Computed values

## MgMnVTe3 (space group Pmmn), double counting: following, kelvin: 600
PBEsol+DMFT at 600 K, paramagnetic results
paramagnet's gap by DMFT: 0.0 eV
paramagnet's largest lasting local moment along one axis by DMFT: 4.8 μB
largest instantaneous local moment along one axis by DMFT: 4.78 μB

## O1 Pt1 Ti3 (space group I4/mcm, #140)
PBEsol+DMFT at 600 K with a fixed double counting, paramagnetic results
paramagnet's gap by DMFT: 0.0 eV
mass enhancement by DMFT: 1.3
electronic heat capacity coefficient γ by DMFT, per formula unit: 17.0 mJ/(mol K²)
largest instantaneous local moment along one axis by DMFT: 1.60 μB
paramagnet's largest lasting local moment along one axis by DMFT: 0.3 μB

## Co2 Fe3 Ni9 P7 (space group P-6, #174), double counting: fixed, kelvin: 600
PBEsol+DMFT at 600 K with a fixed double counting, paramagnetic results
paramagnet's gap by DMFT: 0.0 eV
mass enhancement by DMFT: 2.0
electronic heat capacity coefficient γ by DMFT, per formula unit: 90.7 mJ/(mol K²)
paramagnet's largest lasting local moment along one axis by DMFT: 0.8 μB
largest instantaneous local moment along one axis by DMFT: 1.88 μB

## Co6 H1 Pt2 (space group P-3m1, #164), double counting: fixed, kelvin: 600
PBEsol+DMFT at 600 K with a fixed double counting, paramagnetic results
paramagnet's gap by DMFT: 0.0 eV
mass enhancement by DMFT: 2.3
electronic heat capacity coefficient γ by DMFT, per formula unit: 155.6 mJ/(mol K²)
paramagnet's largest lasting local moment along one axis by DMFT: 0.9 μB
largest instantaneous local moment along one axis by DMFT: 1.67 μB

## zinc-blende manganese monoxide, double counting: following, kelvin: 600
PBEsol+DMFT at 600 K, paramagnetic results
paramagnet's gap by DMFT: 2.2 eV
paramagnet's largest lasting local moment along one axis by DMFT: 4.8 μB
largest instantaneous local moment along one axis by DMFT: 4.82 μB
measured: MnO (Fm-3m): band gap = 3.6 eV (298 K)

## B2 Cr1 V1 (space group Amm2, #38)
PBEsol+DMFT at 600 K with a fixed double counting, paramagnetic results
paramagnet's gap by DMFT: 0.0 eV
mass enhancement by DMFT: 1.2
electronic heat capacity coefficient γ by DMFT, per formula unit: 6.9 mJ/(mol K²)
instantaneous local moment by DMFT: 1.87 μB
lasting local moment by DMFT: 0.1 μB

## Nb1 O4 Ru1 (space group I4$_1$md, #109), double counting: following, kelvin: 600
PBEsol+DMFT at 600 K, paramagnetic results
paramagnet's gap by DMFT: 0.0 eV
paramagnet's largest lasting local moment along one axis by DMFT: 0.7 μB
largest instantaneous local moment along one axis by DMFT: 1.45 μB

## Cu1 La1 O5 Sr1 Tl1 (space group Aem2, #39), double counting: following, kelvin: 600
PBEsol+DMFT at 600 K, paramagnetic results
paramagnet's gap by DMFT: 0.0 eV
mass enhancement by DMFT: 3.1
electronic heat capacity coefficient γ by DMFT, per formula unit: 8.3 mJ/(mol K²)
paramagnet's largest lasting local moment along one axis by DMFT: 0.4 μB
largest instantaneous local moment along one axis by DMFT: 0.85 μB